Computed values

At the r2SCAN meta-GGA level, 2H-SiC (P6₃mc, hexagonal) (started as wurtzite) (remark: doubtful: it includes the strain energy of another functional's geometry) shows a ΔE relative to P3m1 of 3.87 meV atom⁻¹.